tetragonal Pd<sub>4</sub>Se(001) surface (No. 114), 8.5 Å slab by r2SCAN meta-GGA => work function 4.76 eV
CaF2-type Al<sub>2</sub>Pt(110) surface, 8.3 Å slab by DFT (PBEsol) => work function 4.51 eV
monoclinic TaZr<sub>3</sub>Se<sub>8</sub> (No. 10), nanosheet, 2 ML by optB88-vdW => work function 5.32 eV
orthorhombic NiTa<sub>2</sub>Se<sub>5</sub>, nanosheet, layer count 1 by DFT (PBE) => work function 4.88 eV
fluorite-type LuH2 (Fm-3m), (111) surface, 5.8 Å film by DFT (PBE) => work function 2.85 eV
hexagonal InC(0001) surface (No. 194), 5.0 Å slab by r2SCAN meta-GGA => work function 4.46 eV
rhombohedral PtTe (No. 166), nanosheet, layer count 1 by rev-vdW-DF2 => work function 4.82 eV
Mo3WSi8 (Immm), (010) surface, 7.8 Å film by DFT (PBEsol) => work function 4.50 eV